We ran r²SCAN on Sn3NiPt2La3 (space group P-62m) and found that its calculated energy gap is 0.00 eV.
We ran HSE06 on Ir2W3NbTa4 (space group Amm2) and found that its atomic volume is 16.5 Å^3/atom.
When In4Hf3 (space group P4/mbm) is calculated with GGA-PBEsol, the atomic volume is 22.6 Å^3/atom.
We ran r2SCAN+D3(BJ) on the Cl_O defect in GaPOS3 (space group P1) (25% Cl) and found that its M_tot per cell is 1 Bohr magnetons and its maximum local spin moment is 0.255 Bohr magnetons.
We ran r²SCAN on the S_P defect in W3P (space group C2) (1 in 8) and found that its substitution energy is 1.54 eV.
When the V_N[0] defect (site 1 of 3) in Ti7CN6 (space group C2/m) (42-atom cell) is calculated with SG4, the average DOS within approximately ±0.4 eV of the Fermi level is 0.400 states/eV per atom.
We ran DD-r2SCANH on a neutral Zn vacancy (site 3 of 4) in Zn7SSe6 (space group Imm2) (28-atom cell) (remark: doubtful: the moment doesn't fit the electron count, so bands are partly filled on this k-mesh) and found that its calculated largest Eg near the Fermi energy is 1.870 eV, its calculated energy gap between occupied and unoccupied states is 0.000 eV, its M_tot per cell is 1 Bohr magnetons and its maximum local spin moment is 0.240 Bohr magnetons.
When ZnCdSiGeAs4 (space group I-4) is calculated with PET-OMat-S (machine-learned potential), the elastic stiffness c44 is 42.36 GPa, the max. Γ phonon freq. (computed cell) is 354.6 cm⁻¹, the enthalpy of mixing ΔH_mix from the I-4 end members CdZnSi2As4 and CdZnGe2As4 is 3.048 meV per atom, the ν_VRH is 0.265, the speed of sound (longitudinal, polycrystalline) is 4.499 km s⁻¹ and the shear sound speed (polycrystalline) is 2.542 km s⁻¹.
When Ge substituting for Sn in Ag2FeSnS4 (space group Fmm2) (1 in 4) is calculated with HSE06 (remark: doubtful: it includes the strain energy of another functional's geometry), the substitution energy is 0.09 eV.
When a (110)-oriented slab of InZnLaCa (about 8 Å thick, with Sr for the outermost Ca) is calculated with r²SCAN, the average DOS within approximately ±0.2 eV of the Fermi level is 0.540 states/eV per atom.
When Co2RhW (space group Amm2) is calculated with GGA-PBEsol, the average DOS within approximately ±0.4 eV of the Fermi level is 0.779 states/eV per atom, the electron spin polarization in an energy window around EF is -4.11 % and the maximum local spin moment is 0.492 Bohr magnetons.
When a (100)-oriented surface of MoTa7 (space group I4/mmm) (6.9 Å film) is calculated with r²SCAN, the calculated energy gap is 0.00 eV.
When a neutral Ge-on-S antisite (site 1 of 2) in Ge4S2SeTe (space group R3m) (32-atom cell, from the pure elements) is calculated with LDA (remark: doubtful: it includes the strain energy of another functional's geometry), the formation energy E_f is 1.77 eV.
When Pd5Au2Zn2 (space group C2/m) is calculated with WC, the average DOS within approximately ±0.2 eV of the Fermi level is 0.456 states/eV per atom.
We ran AM05 on a (100)-oriented surface of NiLaSrO4 (space group I4mm) (9.5 Å film) and found that its calculated energy gap is 0.00 eV.
When the (10-11) surface of Ti2Pd2Sn (space group R-3m) (3.7 Å film) is calculated with MACE-MPA-0 (machine-learned potential), the γ_surf is 1.48 J m-2.
When NiPdCo4 (space group P3m1) is calculated with PET-OMat-S (machine-learned potential), the atomic volume is 11.7 Å^3/atom.
When a (010)-oriented surface of Zn4MgSe4Te (space group Cm) (8.2 Å film) is calculated with HSE06, the calculated energy gap is 2.96 eV.
When Sc2S (space group P4/nmm) is calculated with LDA, the average DOS within approximately ±0.2 eV of the Fermi level is 0.836 states/eV per atom.
We ran rVV10 on the S_As[0] defect (next to 3 Se) in As2SSe2 (space group P-1) (50-atom cell, from the pure elements) and found that its formation energy E_f is 0.63 eV.
We ran GGA-PBEsol on the (11-20) surface of NiAu2Sb6 (space group P-31m) (6.8 Å film) (remark: doubtful: this method may have relaxed the cell to another structure than the given one) and found that its average DOS within approximately ±0.2 eV of the Fermi level is 0.489 states/eV per atom.
When a (001)-oriented surface of Cr2Ti3N5 (space group Immm) (7.3 Å film) is calculated with r²SCAN, the total magnetic moment per atom is 0.45 Bohr magnetons per atom.
We ran GGA-PBEsol on the Sc_Mo[0] defect (next to 6 Mo and 2 Sc) in Mo5Sc (space group Cmmm) (36-atom cell) and found that its average DOS within approximately ±0.4 eV of the Fermi level is 0.713 states/eV per atom.
We ran HISS+SOC on the (110) surface of NaSrAs (space group F-43m) (7.6 Å film) and found that its calculated energy gap is 1.33 eV.